Within Boltzmann equation in PBEsol, orthorhombic TlPbTa3TeO10F2 [P212121] (temperature: 300) is found to have an average lattice thermal conductivity at room temperature from the Boltzmann transport equation (PBEsol) of 0.70 W/(m·K), a PBEsol Boltzmann-transport lattice thermal conductivity κl along the lowest-κ direction at room temperature of 0.61 W/(m·K), a PBEsol-BTE phonon thermal conductivity anisotropy factor (maximum/minimum) at room temperature of 1.25, an average phonon linewidth-to-frequency ratio at room temperature from the Boltzmann transport equation with PBEsol of 6.61 % and a coherence fraction κC/κL at room temperature (PBEsol, BTE) of 81.74 %.
Within Boltzmann equation in PBEsol, monoclinic Cu2SiTe3 [Cc] (temperature: 300) is found to have an average lattice thermal conductivity at room temperature from the Boltzmann transport equation (PBEsol) of 7.33 W/(m·K), a PBEsol Boltzmann-transport lattice thermal conductivity κl along the lowest-κ direction at room temperature of 7.14 W/(m·K), a PBEsol-BTE phonon thermal conductivity anisotropy factor (maximum/minimum) at room temperature of 1.08 and an average phonon linewidth-to-frequency ratio at room temperature from the Boltzmann transport equation with PBEsol of 1.16 %.